{"formula": "Cu₇Ag", "sg": "Fm-3m, no. 225", "xc": "DFT-r2SCAN", "rigidity modulus [GPa]": 52, "elastic modulus (E) [GPa]": 140}
{"formula": "Fe2TiO5", "sg": "Cmcm", "xc": "DFT-r2SCAN", "net magnetization [μB/atom]": 0.00}
{"formula": "Na2PtH2F8", "sg": "C2/m", "xc": "DFT-r2SCAN", "r2SCAN high-frequency relative permittivity": 2.22}
{"formula": "LiPd₂Bi₂", "sg": "P-6m2, no. 187", "xc": "DFT-r2SCAN", "calculated density [g cm⁻³]": 10.66, "decomposition energy ΔEd (compound minus competing phases) [meV/atom]": 91, "cohesive energy of the solid [eV/atom]": 3.17, "total DOS at the Fermi energy [per eV per atom]": 0.41}
{"formula": "MgVSi₂O₆", "sg": "C2/c, no. 15", "case": "neutral O vacancy (Vac_O), under oxygen-rich conditions", "xc": "r²SCAN+U", "formation enthalpy [eV]": 6.02}
{"formula": "FePdF₆", "sg": "R-3, no. 148", "xc": "r²SCAN+U", "calculated minimum direct band gap [eV]": 0.64, "calculated band-gap energy (incl. SOC) [eV]": 0.48}
{"formula": "Zr₂TiC₂", "sg": "C2/m, no. 12", "xc": "DFT-r2SCAN", "heat of formation [eV/atom]": -0.83}
{"formula": "BaPd3Ag2", "sg": "P6/mmm", "case": "(11-21) surface", "xc": "DFT-r2SCAN", "surface energy [J m-2]": 1.05}
{"formula": "K₄UO₅", "sg": "P-1, no. 2", "xc": "DFT-HSE06", "net magnetization [μB/atom]": 0.00}
{"formula": "rock-salt TiN", "sg": "Fm-3m", "xc": "DFT (LDA)", "calculated density [g cm⁻³]": 5.66, "decomposition energy ΔEd (compound minus competing phases) [meV/atom]": -85, "total DOS at the Fermi energy [per eV per atom]": 0.39, "expt.": "density 5.44 g/cm³ (cubic, theoretical (X-ray) density)"}
{"formula": "Ti₃RhN", "sg": "Cmcm, no. 63", "case": "interstitial He atom (Heᵢ)", "xc": "DFT-r2SCAN", "remark": "in a cell of 20 atoms", "binding energy of a single interstitial He atom [eV]": -2.89, "effective volume of one added helium atom [Å³]": 4.7}
{"formula": "MgPtF₆", "sg": "R-3, no. 148", "xc": "DFT-r2SCAN", "calculated density [g cm⁻³]": 5.65, "decomposition energy ΔEd (compound minus competing phases) [meV/atom]": -85, "cohesive energy of the solid [eV/atom]": 4.01}
{"formula": "Ni₇Cu₃", "sg": "R-3m, no. 166", "xc": "DFT-r2SCAN", "remark": "the magnetic order is undecided", "largest local moment [Bohr magnetons]": 0.82, "magnetization [T]": 0.00, "absolute value of the spin polarization at EF [%]": 0.00, "min(E_non-FM) − EFM [meV per magnetic atom]": -1, "expt.": "Cu0.3Ni0.7 (alloy): saturation magnetisation 0.17 T (150 K, 23.4 nm thick film, at 4.5 kOe, polarized neutron reflectometry)"}
{"formula": "VSiO₃", "sg": "C2/c, no. 15", "case": "neutral O vacancy (Vac_O)", "xc": "DFT-r2SCAN", "M_tot(with vacancy) − M_tot(pristine) [Bohr magnetons]": 0.00}
{"formula": "Ba₂Sr₂As₂O", "sg": "I4/mmm, no. 139", "xc": "r²SCAN+rVV10", "rigidity modulus [GPa]": 31, "elastic modulus (E) [GPa]": 77}
{"formula": "Ni14Pt2Si16Cl", "sg": "P1", "case": "no spin", "xc": "DFT-r2SCAN", "calculated density [g cm⁻³]": 6.58, "cohesive energy of the solid [eV/atom]": 4.96, "total DOS at the Fermi energy [per eV per atom]": 0.293}